Calculated properties

Crystal & Space group & System & Method & Remark & Result \\
\hline
tetragonal SrCaRh$_2$Ge$_2$ & P4mm, #99 & - & PET-OMAD-S (machine-learned potential) & - & compression modulus 54 GPa \\
tetragonal B$_2$NP & P$\bar{4}$m2, #115 & neutral P on the N site, 64-atom cell, from the pure elements & GGA-PBEsol & - & formation energy E$_f$ 1.4 eV \\
TaRh6Pt5 & Cmmm & neutral Ta-on-Pt antisite (site 2 of 3), 36-atom cell, from the pure elements & MACE-MPA-0 (machine-learned potential) & - & formation energy E$_f$ -1.1 eV \\
BaCa2Sn & Cmcm & - & r²SCAN & - & ΔH$_f$ -0.6 eV per atom \\
rhombohedral Ti$_7$MoC$_4$ & R3m, #160 & neutral Ti interstitial, 24-atom cell & r²SCAN+SOC & - & density of electronic states g(E) within roughly 0.4 eV on either side of the Fermi level 0.578 states/eV per atom \\
Cr2Pd3Pt5 & Pm & - & PET-OMat-S (machine-learned potential) & not the ground state & compression modulus 148 GPa \\
rhombohedral MnPt$_3$O$_8$ & R$\bar{3}$m, #166 & 2D slab, 1 layer & DFT-LDA & not the ground state & conduction band minimum below the vacuum level 6.4 eV \\
tetragonal Sc$_2$GeTe$_4$ & I$\bar{4}$m2, #119 & (100) surface plane, 5.8 Å film & HSEsol & - & valence band maximum below the vacuum level 5.4 eV \\
tetragonal TiPtO$_4$ & I4$_1$md, #109 & - & r²SCANh & - & computed largest gap near E$_F$ 1.948 eV; computed energy gap between occupied and unoccupied states 1.948 eV \\
PdCu6 & R-3m & - & r²SCAN+rVV10 & - & density of electronic states g(E) within roughly 0.4 eV on either side of the Fermi level 0.288 states/eV per atom \\
double perovskite Cl6Cs2NaSb & Fm-3m & neutral V_Sb, 40-atom cell, from the pure elements & SevenNet-0 (machine-learned potential) & - & formation energy E$_f$ 3.5 eV \\
rhombohedral SnB$_2$TiO$_6$ & R$\bar{3}$, #148 & neutral vacancy on the B sublattice, 40-atom cell & HSE & - & computed largest gap near E$_F$ 1.060 eV; computed energy gap between occupied and unoccupied states 0.000 eV \\
FePt5 & P4/mmm & (110) surface, 5.8 Å film & GGA-PBEsol & - & mean nearest-neighbour (NN) spacing 2.646 angstrom; extent of the slab's atomic coordinates along the surface normal 3.796 angstrom; minimum interatomic distance 2.558 angstrom \\
monoclinic Ni$_3$AgSn$_2$Bi & Cm, #8 & (010) surface plane, 4.2 Å film & HSE & doubtful: it includes the strain energy of another functional's geometry & γ$_{surf}$ 0.9 J/m² \\
monoclinic Zr$_2$CoGe$_2$ & C2/m, #12 & (010) surface plane, 3.9 Å film & SevenNet-0 (machine-learned potential) & - & γ$_{surf}$ 1.8 J/m² \\
beta-cristobalite silicon(IV) oxide & I$\bar{4}$2d, #122 & Cr atom occupying a Si lattice site, 1 in 16 & HSE & - & substitution energy 3.9 eV \\
rock-salt TiC & Fm-3m & Cu substituting for Ti, 1 in 16 & GGA-PBEsol & - & substitution energy 6.2 eV \\
hexagonal Pt$_5$Al & P$\bar{6}$2m, #189 & neutral interstitial H, 36-atom cell & r²SCAN+SOC & - & density of electronic states g(E) within roughly 0.4 eV on either side of the Fermi level 0.787 states/eV per atom \\
tetragonal Co$_2$Zn$_2$Ga & P4/mbm, #127 & (100) surface plane, 11.8 Å film & r²SCAN & doubtful & electron work function 4.2 eV \\
Ag2GaAl4 & R-3m & (11-20) surface, 4.5 Å film & r²SCAN & - & electron work function 4.3 eV \\
Pd4P & I41/a & (001) surface, 5.6 Å film & HSE & - & electron work function 4.6 eV \\
monoclinic VSn$_2$TaSe$_8$ & P2/m, #10 & - & rev-vdW-DF2 & - & net magnetic moment μ 0.0 μB per atom \\
Ca2Au3Bi & P6/mmm & Sr substituting for Ca (next to 12 Au and 2 Ca), 1 in 12 & GGA-PBEsol & - & substitution energy -0.1 eV \\
orthorhombic Cu$_2$HgSiS$_4$ & Pmn2$_1$, #31 & Pt atom occupying a Hg lattice site, 1 in 4 & r²SCAN & - & cell length a 7.593 angstrom; b lattice parameter 6.340 angstrom; cell parameter along the c axis 6.263 angstrom; average distance from the dopant site to its 4 nearest neighbors 2.410 angstrom; relative change in volume per atom -1.961 % \\
monoclinic HfZr$_3$Pd$_4$Ge$_4$ & Cm, #8 & - & GGA-PBEsol & - & ΔH$_f$ -0.9 eV per atom \\
monoclinic Ta$_3$Si$_5$C$_8$ & Pm, #6 & neutral vacancy on the C sublattice (site 8 of 8), 32-atom cell & r²SCAN & - & density of electronic states g(E) within roughly 0.4 eV on either side of the Fermi level 0.339 states/eV per atom \\
vanadium aluminium carbide MAX phase & P6$_3$/mmc, #194 & Cr atom occupying a vanadium lattice site, 1 in 16 & HSE & - & density of electronic states g(E) within roughly 0.4 eV on either side of the Fermi level 0.399 states/eV per atom \\
Li2MgIn & Fm-3m & (110) surface, 11.7 Å film & rMS-RPBEl & - & computed bandgap 0.0 eV \\
Mg2GeSi2O8 & C2/m & neutral Ge-on-Si antisite, 26-atom cell & HSE & - & avg. 1NN radial relaxation around the defect (+ outward, − inward) 0.102 angstrom; maximum displacement of a host atom from its unrelaxed position 0.128 angstrom \\
monoclinic La$_2$Pd$_2$Au$_3$ & C2/m, #12 & neutral Pd on the Au site (12-fold site), 28-atom cell & GGA-PBEsol & - & density of electronic states g(E) within roughly 0.4 eV on either side of the Fermi level 0.473 states/eV per atom \\
tetragonal Mg$_2$La$_2$ZnCdIn$_2$ & P$\bar{4}$m2, #115 & - & PET-MAD-S 1.6 (machine-learned potential) & - & volume per atom 25 Å³ per atom \\
tetragonal NbSiSe & P4/nmm, #129 & 2D slab, 1 layer & r²SCAN & doubtful: it includes the strain energy of another functional's geometry & ΔH$_f$ -0.7 eV per atom \\